When the Mg$_{\mathrm{Hf}}$-F$_{\mathrm{O}}$ associate in baddeleyite-type HfO$_2$ is calculated with HSE, the metastable (0/-1) level relative to the valence band maximum is 0.75 eV and the metastable (0/-1) level's depth below the conduction band minimum is 4.94 eV.
We ran HSE on F on O's site next to F on O's site in alpha-quartz SiO2 (space group P3221) and found that its metastable (+2/+1) level relative to the valence band maximum is 4.83 eV, its metastable (+2/+1) level's depth below the conduction band minimum is 2.95 eV, its metastable (+1/0) level relative to the valence band maximum is 1.92 eV, its metastable (+1/0) level's depth below the conduction band minimum is 5.87 eV, its metastable (0/-1) level relative to the valence band maximum is 7.70 eV and its metastable (0/-1) level's depth below the conduction band minimum is 0.08 eV.